At the LDA level, RhCo3 in Imm2 shows a local orbital moment on the most magnetic species of 0.069 Bohr magnetons.
According to MACE-MPA-0 (machine-learned potential), Ni12PdSn3 in No. 123 has an incompressibility of 172 GPa.
At the GGA-PBEsol level, Co3Ni4 in I4/mmm (+1.6% uniaxial strain along [001]) shows an average Poisson strain of -0.534 %.
At the TM level, BaLuP2O8 in P-3m1 (at 4 GPa) shows an average DOS within approximately ±0.4 eV of the Fermi level of 0.754 states/eV per atom.
At the r²SCAN level, Cs2BaTe2 in Ibam (on the lattice of Cs2PbTe2) shows a calculated energy gap of 2.57 eV.
At the HSE level, BaCr2O5 in Pmmn (+1.5% uniaxial strain along [001]) shows a maximum distance from O to its first-shell neighbors of 2.000 angstrom and an average Poisson strain of -0.348 %.
According to r²SCAN, Cu4Rh5 in No. 139 (constrained to the Rh5Pt4 lattice) has an average DOS within approximately ±0.2 eV of the Fermi level of 0.913 states/eV per atom, a spin polarization around the Fermi energy of -45.42 % and a largest on-site spin moment of 1.074 Bohr magnetons.
At the GGA-PBEsol level, CuPdPtCo in No. 216 shows a cell length a of 5.932 angstrom, a density ρ of 13.49 g/cm^3 and an average nearest-neighbor distance of 2.569 angstrom.
At the r²SCAN level, ZnLiNaTe2 in No. 156 ((0001) in-plane biaxial strain of -1.5%) shows a me* of 0.15 m_e.
According to PBEsol+SOC, NiLaO2 in No. 166 (constrained to the GdNiO2 lattice) has a net spin moment of 0.25 Bohr magnetons per atom.
At the BEEF-vdW level, Ga3Co3Fe3Ti2Hf in No. 44 shows an average DOS within approximately ±0.4 eV of the Fermi level of 0.387 states/eV per atom.
According to GGA-PBEsol, KBrI6 in No. 12 has an enthalpy of formation of -0.65 eV atom⁻¹.
At the RPA@r2SCAN level, copper(I) hexafluoroantimonate (CuSbF6) in No. 225 shows an enthalpy of formation of -2.01 eV atom⁻¹.
At the GGA-PBEsol level, Mn6SiGeC2 in No. 121 ((001) in-plane biaxial strain of +2%) (remark: doubtful) shows a net spin moment of 0.18 Bohr magnetons per atom.
According to r²SCAN, Lu2YFr3S6 in No. 12 (at 1 GPa) (remark: doubtful) has a me* of 0.43 m_e.
According to mBEEF, RuTiSi in No. 62 (uniaxial [010] strain of +2%) has a calculated energy gap of 0.00 eV.
At the PET-OMat-S (machine-learned potential) level, CoNbHfSi2 in No. 12 ((010) in-plane biaxial strain of +3%) shows a volume per atom of 15.3 A^3/atom.
According to PET-MAD-S 1.6 (machine-learned potential), CdRb2GeSe4 in No. 82 has a lowest zone-centre optic mode frequency (negative when imaginary) of 36.90 cm⁻¹.
According to BLYP, ZrAgGe in P4/nmm (on the lattice of ZrCuGe) has an average DOS within approximately ±0.2 eV of the Fermi level of 0.441 states/eV per atom.
At the HSE level, TiTa2Si3C6 in No. 156 ((11-20) in-plane biaxial strain of +3%) shows an elastic strain energy of 28.42 meV/atom and a half-trace of the in-plane stress tensor (compression negative) of 12.50 GPa.
According to LAK, In2GeS4 in No. 119 has an average DOS within approximately ±0.2 eV of the Fermi level of 0.096 states/eV per atom.
At the LDA level, lithium tetraselenophosphate (Li3PSe4) in No. 31 shows a me* of 0.64 m_e.
At the SevenNet-l3i5 (machine-learned potential) level, InSbSTe2 in No. 44 (remark: without LO-TO splitting) shows a highest optical phonon frequency at Γ of 181 cm⁻¹.
At the HSE level, erbium phosphate (ErPO4) in No. 141 shows a net spin moment of 0.50 Bohr magnetons per atom.